| Compound | Space group | Case | Functional | Remark | Result |
|---|---|---|---|---|---|
| rutile tin dioxide | P4<sub>2</sub>/mnm | Ag at the Sn position, charge 0, spin 1/2, about C2h symmetry, nucleus: Sn with 6 O at 2.02 to 2.07 Å, 3.74 Å from the atom with the most spin, mean of 2 alike | DD-PBE0 on HSE06 geometries | - | net spin within the atom's Voronoi cell 0.000 electrons |
| amorphous oxide of In and Zn in the atomic ratio 2:1 | - | In atom (bonded to 5 O; 3.55 Å from the defect) at an O vacancy holding one H (charge -1; as H on metal; the missing O was bonded to 3 In; nearest metals In at 1.8 Å, In at 2.1 Å, In at 2.7 Å, In at 3.5 Å and In at 3.6 Å) | r²SCAN | not checked against measurements; a learned potential made the glass; it may ionize in a larger cell; metals trap two of the electrons, and in HSE06 such forms are almost never as stable as charge +1; without the cell's charged background, about 0.2 eV higher per unit of positive charge; with the core hole its sign may differ | initial-state In 1s core-level shift (CLS) from the mean In binding energy in the defect-free film -0.14 eV; In 1s binding energy shift in the initial-state approximation, relative to the same atom without the defect 0.12 eV |